First-principles data

At the PBEsol+D3 level, ordered In0.75Ga0.25Se0.5S0.5 in R3m, #160 shows an electron effective mass of 0.09 m_e.

At the PBEsol level, Cd5O6Sr in C2/m, #12 (remark: doubtful) shows a hole mass (harmonic mean over directions) of 0.927 m_e.

According to PBEsol, BiFe2O8Sb in Immm, #71 (remark: not the ground state; doubtful) has a formation energy of -1.18 eV/atom.

At the r2SCAN level, MoCu3 in Pm-3m (remark: not the ground state) shows a formation energy of 0.50 eV/atom.

At the r2SCAN level, AlGa3N3P in Pm, #6 (uniaxially strained by +1.6% along [100]) shows a longest distance from P to its first shell of neighbours of 2.290 Å and a mean transverse strain of -0.304 %.

At the r2SCAN level, MoAu3 in P63/mmc (on the lattice of MoIr3) shows a mean distance to the nearest neighbour of 2.698 Å and a mean distance from the Au site to its 12 nearest neighbours of 2.732 Å.

At the DD-r2SCANH level, LiNaSe3Zr in C2/m, #12 shows a computed band gap of 2.23 eV.

At the SG4 level, LuGeS in P4/nmm shows a volume of 19.0 Å³/atom.

At the r2SCAN level, Al2GaInN3P in Pm, #6 shows a formation energy of -0.56 eV/atom.

At the HSE06 level, AuCu2Mg in P4/mmm, #123 shows an elastic constant C13 of 82.53 GPa, an elastic constant C33 of 133.8 GPa, an elastic constant C44 of 52.91 GPa, a Poisson's ratio (Hill average) of 0.327, a longitudinal speed of sound in a polycrystal of 3.996 km/s and a transverse speed of sound in a polycrystal of 2.028 km/s.

According to MACE-MPA-0+D3(BJ) (machine-learned potential), Br6Li2Th in P-31m, #162 has a bulk modulus of 15 GPa.

At the HSE06 level, HNaTe in P21/m, #11 shows a computed smallest direct gap of 3.015 eV.